First-principles data

According to PBEsol, CuAg3Hg2Si2S8 (P1) (at 1 GPa) has a conduction-band effective mass of 0.15 m_0.
According to mBEEF, triclinic CH$_{7}$F$_{5}$N$_{6}$O$_{2}$S (P-1, No. 2) (at 1 gigapascals) (remark: doubtful) has a conduction-band effective mass of 8.94 m_0.
According to HSE06, monoclinic InKP$_{2}$S$_{7}$ (C2, No. 5) (at 1 gigapascals) has a conduction-band effective mass of 1.56 m_0.
According to LDA, KRuF6 (R-3) (remark: doubtful) has a conduction-band effective mass of 3.84 m_0.